At the TASK level, the dangling orbital on indium coordinated by two P and one O in the vicinity of the interface that Al₂O₃ forms with the In-terminated (001) surface of InP (0.3 Å into the InP from interface 2, the lower cation-terminated (001) face of InP against Al2O3) (remark: one site in one model; shallow levels aren't counted; the defect moves or rebonds away from this site) shows an equilibrium trap charge state with the Fermi level at Ev of InP of 1 e and an equilibrium charge state with EF at the conduction band edge of InP of -1 e.